First-principles data

Compound & Symmetry & Functional & Mean electron mass [electron masses] \\
\hline
Rb2HgTe2 & Ibam & r²SCAN+rVV10 & 1.04 \\
double perovskite Ba2ScNbO6 & - & r2SCAN & 0.74 \\
CuCr2Se2SCl & P41 & r2SCAN & 0.78 \\
NiTiN2 & I41/amd & r2SCAN & 1.90 \\
full-Heusler Ba2AuSb & - & r²SCAN+rVV10 & 0.20 \\
rhombohedral lanthanum nickel manganite & - & r²SCAN+U & 1.29 \\
Ca2PF & Pmmn & r2SCAN & 0.39 \\
MgZrF6 & Cmcm & r2SCAN & 19.00 \\